[DFT-r2SCAN] 4H-SiC, interstitial F atom neighboring a Cl substitutional on C (F_i–Cl_C), 4H, q = +2, C site (4 × Si at 1.89 Å) (remark: such values missed their lab check): C 1s XPS binding energy shift from the pristine host (initial-state approximation, one atom 2.7 Å away from the defect center) = 0.59 eV, C 1s binding energy shift from the defect-free crystal in the initial-state approximation, for one atom 2.8 Å from the defect centre (lower value of 2 site types at this distance) = 0.59 eV, carbon 1s initial-state chemical shift in binding energy, referenced to the perfect lattice and averaged over the 2 atoms in the higher-valued of 2 distinct sets lying 2.8 Å from the centre of the defect = 0.71 eV, C 1s XPS binding energy shift from the pristine host (initial-state approximation, one atom 3.1 Å away from the defect center) = 1.03 eV, C 1s binding energy shift from the defect-free crystal in the initial-state approximation, for one atom 3.2 Å from the defect centre (lower value of 2 site types at this distance) = 1.04 eV, initial-state C 1s core-level shift (CLS, binding-energy scale) from pristine bulk for one atom in the shell 3.2 Å from the defect center, higher in value of the shell's 2 site classes = 1.11 eV
[DFT-r2SCAN] diamond (C), C self-interstitial neighboring substitutional As (C_i–As_C), in the q = -1 charge state (remark: such values missed their lab check): C 1s XPS binding energy shift from the pristine host (initial-state approximation, one atom 1.1 Å away from the defect center) = -2.84 eV, C 1s binding energy shift from the defect-free crystal in the initial-state approximation, for one atom 1.2 Å from the defect centre (lower value of 2 site types at this distance) = -5.98 eV, initial-state C 1s core-level shift (CLS, binding-energy scale) from pristine bulk for one atom in the shell 1.2 Å from the defect center, higher in value of the shell's 2 site classes = -4.33 eV, initial-state EB(defective) − EB(pristine) for C 1s, averaged over 2 atoms 2.1 Å from the defect center = -1.15 eV, initial-state EB(defective) − EB(pristine) for C 1s, averaged over 2 atoms 2.2 Å from the defect center = -1.62 eV, initial-state EB(defective) − EB(pristine) for C 1s, averaged over 2 atoms 2.5 Å from the defect center = -1.17 eV